According to PBEsol on HSE06 geometries, an Y_{Si} center in zinc-blende Si0.5Ge0.5 (ordered alloy, charge state 0, S = 1/2, approximately Cs symmetry) (remark: sensitive to the k-mesh) has a total net spin on germanium atoms of 0.56 electrons, a total net spin on silicon atoms of 0.38 electrons and a total net spin on yttrium atoms of 0.06 electrons.
At the HSE06 hybrid DFT level, a Pt_{Ge} center in diamond-cubic germanium [Fd-3m] (measured cell parameters, net charge -1, electron spin 1/2, defect symmetry close to Cs) (remark: sensitive to the k-mesh) shows a total net spin on germanium atoms of 0.75 electrons and a total net spin on platinum atoms of 0.25 electrons.
At the HSE06 hybrid DFT level, Ge on La's site next to N on O's site in hexagonal La2O3 [P-3m1] (charge +3, spin 1/2, on the O site with 4 La at a mean 2.39 Å, about C1 symmetry) shows a total net spin on germanium atoms of 0.00 electrons, a total net spin on lanthanum atoms of 0.01 electrons, a total net spin on nitrogen atoms of 0.64 electrons and a total net spin on oxygen atoms of 0.35 electrons.